{"compound": "β-phase ZrF₄(100) with a single added ZrF₄ unit", "system": "added Zr atom (originally bonded to 6 F) carrying 3 Me2amd (the surface has 3 F fewer; Me2amd = N,N'-dimethylacetamidinate), cell area 1.54 nm²", "method": "r²SCAN+rVV10", "remark": "a state may be metastable", "Bader charge of the Zr atom [e]": 2.60, "total Bader charge of the ligands [e]": -1.66, "outward displacement of the Zr atom [Å]": 1.30, "length of the Zr atom's shortest bond to the surface [Å]": 2.28, "number of the Zr atom's remaining bonds to the surface": 2}
{"compound": "(100) surface of β-ZrF₄", "system": "top Zr atom (originally bonded to 6 F) carrying 2 Br (the surface has 2 F fewer), cell area 1.54 nm²", "method": "r²SCAN+rVV10", "remark": "a state may be metastable", "Bader charge of the Zr atom [e]": 2.64, "total Bader charge of the ligands [e]": -1.08, "outward displacement of the Zr atom [Å]": 0.07, "length of the Zr atom's shortest bond to the surface [Å]": 2.11, "number of the Zr atom's remaining bonds to the surface": 5}